Simulation summary

| Formula | Case | Method | Remark | Result |
|---|---|---|---|---|
| ferroelectric orthorhombic HfO$_2$ | Y substituting for Hf, M$_{tot}$ = 1 μ_B at q = 0, M$_{tot}$ = 0 μ_B at q = -1 | DD-r2SCAN | the same atoms are lower as another defect | ΔQ (0/-1) 3.41 amu^½ Å; largest atomic displacement between the 0 and -1 charge states 0.16 Å |
| β-Si$_3$N$_4$ | Si vacancy, M$_{tot}$ = 1 μ_B at q = -1, M$_{tot}$ = 0 μ_B at q = -2 | HSE06 | - | ΔQ (-1/-2) 1.48 amu^½ Å; largest atomic displacement between the -1 and -2 charge states 0.26 Å |